Calculated properties

Formula  Space group  Functional  Average DOS within approximately ±0.2 eV of the Fermi level [states/eV per atom]
TaNbSi2C4  P3m1  TM  0.377
Ag3TiAl4  P4/mmm  DFT-PBEsol  0.436